When a surface Hf atom (bonded to 3 O and 4 F, and to N of the adsorbate; 2.7 Å below the adsorbate-free surface's top heavy atom) beside intact adsorbed aniline on amorphous HfO₂ with 6.7 F atoms/nm² (coverage 0.84 per nm²) is calculated with HSE06 ΔSCF on r²SCAN+rVV10 geometries (remark: its lab check passed, but had no case like this; one small patch, and a learned potential made the glass; the surface is metastable, as it has a lower form; its calibration, in a metal, may not carry over; less sure for a transition metal in a compound), the Hf 4f7/2 BE (vs. E_vac of the adsorbate-free surface, one-point calibration to experiment) is 22.68 eV.
We ran r²SCAN ΔSCF on r²SCAN+rVV10 geometries on a Hf atom (in C4H15HfN2O3Si; bonded to 3 O and N, and to 2 O of the surface) of the adsorbed product of the step Hf-O-H* + SiH(NMe2)3 → Hf-O-SiH(NMe2)2* + HNMe2 (earlier: HfCl4 binds at O-H and loses Cl as HCl, then H2O replaces the grafted group's Cl with OH, releasing HCl (three times)) on α-cristobalite SiO₂(101) with 4.9 Q³ silanols/nm² (coverage 0.61 per nm²) (remark: its lab check passed, but had no case like this; its calibration, in a metal, may not carry over; the product may have lower forms; less sure for a transition metal in a compound) and found that its Hf 4f7/2 BE (vs. E_vac of the adsorbate-free surface, one-point calibration to experiment) is 22.57 eV.